Computed values

vdW-DF-C09 predicts that a (311) slab of Pd₃In (space group Pm3̄m, no. 221) (4.8-Å-thick slab) has an E_vac − EF of 4.64 eV.
DFT (r2SCAN) predicts that a (110) slab of Ti₄Nb₄Rh (space group I4/mmm, no. 139) (13.6-Å-thick slab) has a ⟨dNN⟩ of 2.677 Å, a separation of the film's two opposite outermost atomic planes of 11.43 Å and a shortest interatomic distance of 2.562 Å.